DFT results

Calculations on an In atom (bonded to 6 O; 2.62 Å from the defect) at an O vacancy holding two H (charge +2; as one H on metal and a hydroxyl; the missing O was bonded to 2 In and 1 Zn; nearest metals Zn at 1.9 Å, In at 2.3 Å, In at 2.5 Å, Zn at 2.7 Å and In at 3.4 Å) in amorphous In-Zn oxide (In:Zn = 5:1) with r²SCAN (remark: not checked against measurements; a learned potential made the glass; without the cell's charged background, about 0.2 eV higher per unit of positive charge; with the core hole its sign may differ) yield an initial-state ΔBE(In 1s) vs. the In mean in the defect-free film of 0.31 eV and a ΔE_B(In 1s, initial state) with respect to the same site in the defect-free cell of 0.13 eV.
Calculations on a Ga atom (bonded to 4 O; 3.60 Å from the defect) at interstitial H (charge +1; as a hydroxyl; nearest metals In at 2.6 Å, Zn at 2.7 Å, In at 2.7 Å, Ga at 2.7 Å and In at 3.0 Å) in amorphous oxide with a metal composition of In:Ga:Zn = 2:1:2 with HSE06 on r²SCAN geometries (remark: such values missed their lab check; a learned potential made the glass) yield a ⁷¹Ga C_Q of 26.8 MHz.
With HSE06 on r²SCAN geometries, we obtain for an O atom (bonded to 1 Ga and 3 Zn; 3.23 Å from the defect) at interstitial H (charge +1; as a hydroxyl; nearest metals Zn at 2.4 Å, Ga at 2.5 Å, Zn at 2.6 Å, Zn at 2.6 Å and Zn at 2.8 Å) in amorphous Ga-Zn oxide (Ga:Zn = 1:5) (remark: such values missed their lab check; a learned potential made the glass; includes a lasting rearrangement of the glass) a NQCC C_Q for ¹⁷O of 2.48 MHz.
Calculations on the reaction TiF4* + Si* → TiF3* + SiF* on Si/Ti-terminated C54-TiSi2(131) (axes a < b < c) with optB88-vdW//rev-vdW-DF2 (remark: this method puts whole depositions too far uphill) yield a surface reaction energy ΔE, each adsorbate in its own cell of 0.04 eV.